Calculated properties

cubic Laves phase CuBe2, spin-orbit: if heavy; DFT-r2SCAN; logarithmically averaged phonon energy ħω_log: 38.8 meV; electron–phonon coupling constant times mean square phonon energy (r2SCAN, including any spin–orbit correction): 446 meV²